[r²SCAN (CP2K, relaxed, mesh: 1, spin orbit: False)] Sb hopping along O-Si⁴⁺-O in amorphous SiO2 with an oxygen vacancy (around 105: Si-O-Si 144° and 167°): energy change in the hop = -0.710 eV
[MP2 (PySCF, basis: jun-cc-pV(Q+d)Z)] F3Si–OSi(OH)3 + HF: reaction energy = -0.059 eV
[PET-MAD (a learned potential)] N hopping along Si⁰-Si¹⁺-O at a Si(111)/SiO2 interface, model B (entry 33: Si-Si 2.39 Å, Si-O-Si 136°): migration barrier = 4.38 eV
[HSE06+SOC] P substituting for Si in the film (site 24, 6 Ti and 3 Si neighbors) of the amorphous Ti0.50Si0.50/Si contact (wide sample 7): segregation energy from the bulk = -0.86 eV, shift of the electron barrier = -0.005 eV
[r²SCAN (CP2K, on a learned potential's structure, mesh ang: 28, transmission mesh ang: 130)] a Σ13(510) grain boundary in W with B in hole 1: specific resistance = 1.028 fΩ m²
[r²SCAN (VASP, unrelaxed, spin orbit: False)] In-on-Ge defect in atomic layer 3 (site 3, next to 2 Ge and 2 Si atoms) of the Si0.5Ge0.5/amorphous Ti0.50(Si,Ge)0.50 junction, sample 10: segregation energy from the bulk = -0.47 eV, shift of the electron barrier = 0.392 eV
[r2SCAN meta-GGA] Al-on-Ge defect in atomic layer 5 (site 3, next to 1 Ge and 3 Si atoms) of the Si0.5Ge0.5/amorphous Ti0.50(Si,Ge)0.50 junction, sample 13: volume added by the dopant = -2.56 Å³, energy left once the dopant is taken out = 7e-05 eV, volume change left once the dopant is taken out, in size = 0.16 Å³
[LDA (VASP, on a learned potential's structure, mesh ang: 32)] Ru (10-12) grain boundary: boundary energy = 1.10 J/m²
[HSE06 hybrid DFT] Si⁰–Si²⁺–O diffusion pathway for sulfur at the interface between (001) silicon and SiO2 (model A, entry 52: Si–Si = 2.40 Å, Si–O–Si = 148°) subjected to -1.5% strain: migration barrier = 3.28 eV
[BEEF-vdW (VASP, free layers: 2, k points: 16, layers: 6)] O adlayer on a monolayer Rh film on Au(111) under an imposed strain of +1%: O adsorption energy at 1/4 ML = -2.85 eV, O adsorption energy from 1/4 to 1/2 ML = -2.20 eV
[r2SCAN meta-GGA] amorphous Ti0.33(Si,Ge)0.67 contact on Si0.5Ge0.5 (sample 2) with Ga in place of the plane-1 Si atom at site 2 (adjacent to 1 Ti, 2 Ge and 2 Si): volume added by the dopant = 1.93 Å³, energy left once the dopant is taken out = 9e-05 eV, volume change left once the dopant is taken out, in size = 0.052 Å³
[PET-MAD (a learned potential)] W Σ3(112) CSL boundary with C solute in interstitial void no. 1 (2-fold simulation cell): segregation energy per defect = -1.78 eV, excess volume = 0.308 Å
[r²SCAN (VASP)] oxygen on a monolayer of Pd on Pt(111), after 30 L of O2 at 200 K: adsorption energy of the last O atoms = -1.45 eV, mean O adsorption energy = -1.38 eV
[r²SCAN (VASP, relaxed)] Se at film void site 2 (neighbors Ti ×2, Si ×6) in a-Ti0.50Si0.50/Si contact stack sample #1: segregation energy from the bulk = -1.83 eV, shift of the electron barrier = 0.06 eV, volume added by the dopant = 13.1 Å³
[r²SCAN (our DFT code, mesh ang: 32, transmission mesh ang: 130)] C-decorated Σ17(223) boundary in Co (interstitial position 1): specific resistance = 0.829 fΩ m²
[r2SCAN meta-GGA] ruthenium (10-14) grain boundary co-doped with oxygen (interstitial site 1), carbon (loose substitutional site) and sulfur (tight substitutional site): segregation energy per defect = -1.37 eV, boundary energy = -0.539 J/m², excess volume = 1.31 Å, specific resistance = 1.025 fΩ m²
[HSE06+SOC] S_Si at the a-Co0.50Si0.50/Si contact (sample 2, plane 2, site 4, neighbours: 1 Co, 4 Si): segregation energy from the bulk = -1.86 eV, shift of the electron barrier = -0.660 eV
[HSE06 (CP2K, on relaxed structures, auxiliary basis: admm-tz2p, force limit: 0.025, mesh: 1, test path: True)] F hopping along O-Si⁴⁺-O in amorphous SiO2, model E (around 31: Si-O-Si 120° and 120°) with charge -1: migration barrier = 1.85 eV
[r²SCAN (VASP, relaxed, arrangements: 3, force limit: 0.02, mesh: 3)] Ge jump along Si⁺–Si²⁺–O at the SiO2/Si(110) interface (model C, entry no. 38, r(Si–Si) = 2.36 Å, θ(Si–O–Si) = 139°): migration barrier = 0.39 eV
[r²SCAN (CP2K, on a learned potential's structure, basis: DZVP)] Si hopping along O-Si⁴⁺-O at a Si(001)/SiO2 interface, model A (around 16: Si-O-Si 140° and 162°): energy change in the hop = 1.23 eV
[r2SCAN meta-GGA] Σ27(115) CSL boundary in copper with S substituted for the loosely packed Cu atom: segregation energy per defect = -0.39 eV, boundary energy = 0.43 J/m², excess volume = 1.26 Å, specific resistance = 0.645 fΩ m²
[r²SCAN (our DFT code, on a learned potential's structure, mesh ang: 28, transmission mesh ang: 130)] Cu Σ11(113) with O_i at GB site 2: specific resistance = 1.726 fΩ m²
[HSE06+SOC] boron dopant replacing silicon at site 1 of atomic plane 3 (coordinated by 4 Si) at the interface between silicon and amorphous Ti0.50Si0.50, sample 23: segregation energy from the bulk = -0.79 eV, shift of the electron barrier = 0.500 eV
[MP2 (PySCF)] insertion of AlH into the H3Si–OCH3 bond: binding energy of the complex = 53.61 kJ/mol